First-principles data

We ran rev-vdW-DF2 on the reaction Co(iPr-amd)2* → Co(iPr-amd)* + iPr-amd* on Al/Co-terminated CoAl(110) (iPr-amd: N,N'-diisopropylacetamidinate) (remark: the saddle has no imaginary mode on a rigid slab; the program warned about an electronic state; DFT didn't follow the whole path) and found that its dTS(Co-N), breaking bond is 2.64 Å, its Q_ads^TS (Bader, net) is -1.99 e and its ZPE correction to the forward barrier is 0.00 eV.

We ran HSE06 on r²SCAN geometries on a Zn atom (neighbours O at 1.93, 2.00 and 2.04 Å; H at 1.69 Å; nearest metal Zn at 2.83 Å; 1.64 Å from the defect) at an O vacancy holding one H (charge +1; as H on metal; the missing O was bonded to 1 In, 1 Ga and 2 Zn; nearest metals Zn at 1.6 Å, In at 2.2 Å, Zn at 2.6 Å, Ga at 3.1 Å and In at 3.4 Å) in amorphous InGaZnO₄ generated with a cooling rate of 270 K/ps (remark: such values missed their lab check; a learned potential made the glass; includes a lasting rearrangement of the glass; the sign means little, as η is near 1) and found that its nuclear quadrupole coupling constant C_Q of ⁶⁷Zn is 14.1 MHz and its EFG asymmetry parameter η is 0.99.

When the reaction Hf(NMe2)4 → HfC8H24N4(H)* (in which the surface's O-H bond parts, with what it took from the surface in brackets; Hf(NMe2)4 = tetrakis(dimethylamido)hafnium) at a full inhibitor layer of trichloro(propyl)silane (bound by Si(nPr)Cl3 + H* → SiC3H7Cl2* + HCl; 2.5 per nm²) on amorphous HfO₂ with 6.7 OH per 100 Å² of surface (lateral cell area 1.19 nm², under 10 Pa of gas) is calculated with transition-state theory on r²SCAN+rVV10 (remark: not checked against measurements; one patch of a glass that a learned potential made; the product can fall back, so it assumes a further step that takes 1 s; with estimated vibrations), the log10(r_net / s⁻¹) per site at 150 °C, competing reactions neglected is -16.0, the log10(r_net / s⁻¹) per site at 250 °C, competing reactions neglected is -16.9 and the log10(r_net / s⁻¹) per site at 350 °C, competing reactions neglected is -17.5.

When the reaction SiH4(g) + Cl* → SiH3* + HCl(g) (exchange with a surface group; the two bonds swap partners) at a surface Ge atom next to Si on Cl-covered Si(001)-2×1 (2.36 nm² cell) is calculated with r²SCAN+rVV10 (remark: not checked against measurements; a higher saddle may lie on the way; includes a rearrangement after desorption; other bonds change too; the saddle covers only a later part of the step), the overall activation energy, largest rise from any state to a later one, with desorption included is 1.59 eV.

When BHF2 adsorbed on W(110) is calculated with detailed balance with unit sticking on r²SCAN+rVV10//rev-vdW-DF2 (remark: the same calculation in rev-vdW-DF2 missed its lab check on binding energies), the log10 of the desorption rate constant in s⁻¹ at 200 °C is 0.5, the log10 of the desorption rate constant in s⁻¹ at 300 °C is 3.3 and the log10 of the desorption rate constant in s⁻¹ at 400 °C is 5.3.

We ran PBEsol ΔSCF on r²SCAN+rVV10 geometries on an O atom (in ClMoO2; bonded to Mo; accepting an H bond from O; one of 2 alike) of the adsorbed product of the step O-H* + MoO2Cl2 → O-MoO2Cl* + HCl on GaN(0001), with OH on three in four of the top Ga atoms and H2O on the rest (coverage 0.95 per nm²) (remark: not checked against measurements; the slab has an unscreened polarization field; the surface is metastable, as it has a lower form; the product may have lower forms) and found that its ΔBE(O 1s) vs. O bonded to Mo in MoO₂Cl₂(g) is -3.42 eV.

When the reaction Al(CH3)2Cl* + ScCl3* → Al(CH3)2Cl2* + ScCl2* on Al/Sc-terminated Al3Sc(111) is calculated with harmonic transition-state theory on RPBE//rev-vdW-DF2 (remark: only an estimate, as no saddle converged), the base-10 logarithm of the per-site forward rate constant in s⁻¹ at 200 °C and unit coverages is 1.9, the base-10 logarithm of the per-site forward rate constant in s⁻¹ at 300 °C and unit coverages is 3.8, the base-10 logarithm of the per-site forward rate constant in s⁻¹ at 400 °C and unit coverages is 5.2 and the log₁₀(k_−1/s⁻¹), reverse step, per site with θ = 1 for each reacting adsorbate, T = 300 °C is 11.5.

When a vanadium dopant on a Ga site in AsGa (neutral defect with 2 unpaired electrons, concentration 1 × 10²⁰ cm⁻³) is calculated with PBEsol (partly with r²SCAN force constants) + T-matrix and Boltzmann transport (remark: the same calculation in r2SCAN missed its lab check; leaves out scattering by the defect's spin or reorientation; from a small supercell, whose images affect the defect strongly), the mean phonon-defect scattering rate at 0.5 THz (mass perturbation only) is 0.00099 ns⁻¹, the mean phonon-defect scattering rate at 1 THz (mass perturbation only) is 0.020 ns⁻¹, the mean phonon-defect scattering rate at 1.5 THz (mass perturbation only) is 0.17 ns⁻¹, the mean phonon-defect scattering rate at 2 THz (mass perturbation only) is 1.3 ns⁻¹, the mean phonon-defect scattering rate at 3 THz (mass perturbation only) is 4.6 ns⁻¹ and the mean phonon-defect scattering rate at 4 THz (mass perturbation only) is 0.66 ns⁻¹.

When the reaction WOF4(g) + 4 SiH3CH3(g) → WSi2(s) + 2 SiF2(g) + CO(g) + 15/2 H2(g) + 3 CH3(g) is calculated with r²SCAN+rVV10//rev-vdW-DF2 (remark: this method missed its lab check, putting depositions too far uphill), the E_elec(products) − E_elec(reactants) is 8.09 eV, the thermodynamic driving force as ΔG of reaction at 200 °C, each gas at 1 bar is 2.04 eV, the thermodynamic driving force as ΔG of reaction at 300 °C, each gas at 1 bar is 0.97 eV and the thermodynamic driving force as ΔG of reaction at 400 °C, each gas at 1 bar is -0.11 eV.

When the gas-phase dissociation CCl3I⁺ (in loosely held pieces) → CCl3 + I⁺ is calculated with ωB97M-V//ωB97X-D3(BJ) (remark: not checked against measurements), the D(0 K) is 2.59 eV.

When a Ge dopant on an Al site in α-Al₂O₃ (space group #167) (1E20 defects/cm3 of charge -3, Ge relaxes away from the ideal site, no phonon scattering by carriers, direction-averaged) is calculated with r²SCAN + T-matrix and Boltzmann transport (remark: this method missed its lab check on dopants that give free carriers; the defect's scattering is probably a little low; may not be converged in the phonon mesh), the relative lowering of the 300 K lattice thermal conductivity is 43 % and the defect contribution to the thermal resistivity at 300 K is 19 m K/kW.

When the gas-phase dissociation HfEtCl3 → HfCl3 + C2H5 is calculated with CCSD(T)//ωB97X-D3(BJ) (remark: not checked against measurements), the bond dissociation energy at 0 K is 3.16 eV.

We ran r²SCAN on HSE06 geometries on a P–P defect pair (P_Si–P_Si) in quartz (O₂Si) (space group #154) (charge +1, spin 1/2, about C1 symmetry, nucleus: O with 1 P at 1.56 Å and 1 Si at 1.65 Å, 1.56 Å from the atom with the most spin) (remark: this charge is never the stable one; in a test radical the isotropic part was over 25% off the all-electron value) and found that its a_iso(¹⁷O) is -31.3 MHz and its anisotropic part b of the ¹⁷O hyperfine interaction (A∥ = a_iso + 2b) is -7.47 MHz.

We ran LAK on r²SCAN geometries on an O atom (bonded to 2 In and 1 Ga; 3.07 Å from the defect) at interstitial H (charge -1; as H on metal; nearest metals In at 1.8 Å, Ga at 2.7 Å, In at 2.8 Å, Ga at 2.9 Å and Ga at 3.1 Å) in non-crystalline In-Ga oxide of metal composition In:Ga = 1:1 (remark: such values missed their lab check; a learned potential made the glass; usually not the lowest form at this charge) and found that its ¹⁷O quadrupole coupling constant (C_Q) is 5.07 MHz.

When a surface Mo atom (bonded to H and 10 Mo, and to S of the adsorbate; 0.1 Å above the adsorbate-free surface's top heavy atom) beside reacted HexSH (split into C6H13S (on Mo) and H (on Mo)) on pristine Mo(110) (adsorbate coverage of 0.89 per nm²) is calculated with r²SCAN ΔSCF on r²SCAN+rVV10 geometries (remark: its lab check passed, but had no case like this; other products may be lower), the Mo 3d5/2 core-level binding energy (CLBE, Fermi-level reference, aligned to one measured peak) is 227.88 eV, the molybdenum 3d5/2 core-electron binding energy shift (ΔCEBE) from the same level in the substrate is -0.02 eV, the initial-state part of BE(Mo 3d5/2) − BE(substrate Mo 3d5/2) is 0.08 eV and the final-state component of the Mo 3d5/2 CLS (referenced to the substrate line) is -0.10 eV.

We ran DFT (LDA) on Si-alloyed anatase TiO₂ with 3 Si on the Ti sublattice per 8 formula units (single stress-free SQS cell, P2, axes as in undistorted anatase, a ≤ b, mechanically clamped monodomain at 0 K) (remark: the same calculation in r2SCAN+rVV10 missed its lab check) and found that its large-signal εr (E ∥ b, ±1 MV/cm) is 25.1, its induced polarization along b at 1 MV/cm (stiffer sense) is 2.13 μC cm⁻², its energy storage density at 1 MV/cm along b, in the stiffer direction is 1.06 J/cm³, its P_ind along b at 1 MV/cm (softer field polarity) is 2.14 μC cm⁻² and its b-axis energy storage density (ESD) at 1 MV/cm in the softer sense is 1.06 J/cm³.

When the formation of adsorbed molybdenum and chlorine atoms from adsorbed MoCl on silicon-terminated hexagonal MoSi₂(101̄1) is calculated with optB88-vdW//rev-vdW-DF2 (remark: this method puts whole depositions too far uphill), the reaction energy with each species adsorbed separately is 0.71 eV.

When the intermediate in the aqueous cleavage of the Si-O bond of Si(OSiH3)2(CH3)-OSiH3 (a cluster model of a low-k organosilicate) by NH3 (3 further explicit waters, etchant at 1 mol/L, associative path; at this point: adduct) is calculated with B3LYP-D4/C-PCM, the r(Si–O_leaving) is 1.762 Å, the length of the new Si-N bond is 2.089 Å and the bond angle between the newly attached and departing groups is 175 °.

When a P dopant on an O site in monoclinic ordered Hf₀.₅Zr₀.₅O₂ (space group #4) (ordered alloy, 2a site coordinated by 2 Zr, 1 Hf and 1 O at an average distance of 2.21 Å) is calculated with hybrid DFT (HSE06) (remark: a further charge may be stable; not checked against measurements), the highest stable charge state is 5 e and the lowest thermodynamically stable charge state is -1 e.

When the Σ27 (552)[1-10] symmetric tilt grain boundary in bcc Ta is calculated with RPBE (remark: not checked against measurements; may depend on the cell's size), the work of separation, W_sep is 3.71 J/m².

When In adatom defect on a suspended 1T-SnS₂ monolayer is calculated with dielectric-dependent range-separated hybrid r²SCAN (remark: a shallow level, mostly set by the cell's size; depends on the cell's size; such values missed their lab check), the (+/0) CTL above the VBM is 2.64 eV, the (+/0) CTL below the CBM is 0.95 eV and the CTL (+1/0) w.r.t. vacuum is -5.39 eV.

When the gas-phase reaction SiH3(tBu) → SiH2 + isobutane is calculated with transition-state theory on PBE0-D3(BJ) (remark: not checked against measurements), the log10 of the high-pressure-limit rate constant in s⁻¹ at 200 °C is -16.5, the log10 of the high-pressure-limit rate constant in s⁻¹ at 300 °C is -11.2 and the log10 of the high-pressure-limit rate constant in s⁻¹ at 400 °C is -7.5.

We ran rev-vdW-DF2 on iPr-amd adsorbed on Ni/Si-terminated NiSi(111) (iPr-amd: N,N'-diisopropylacetamidinate) and found that its adsorbate net charge from Bader charge analysis is -1.92 e, its adsorption-induced work function change at a coverage of one adsorbate per 1.54 nm² is -0.70 eV and its highest adsorbate normal-mode frequency (harmonic approximation) is 3029 cm-1.

When a Ga atom (bonded to 4 O; 2.29 Å from the defect) at interstitial H (charge +1; as a hydroxyl; nearest metals Ga at 2.3 Å, In at 2.5 Å, Ga at 2.7 Å, Ga at 2.8 Å and In at 3.1 Å) in non-crystalline In-Ga oxide of metal composition In:Ga = 1:2 is calculated with LAK on r²SCAN geometries (remark: such values missed their lab check; a learned potential made the glass), the C_Q (e²qQ/h) of ⁷¹Ga is -9.2 MHz.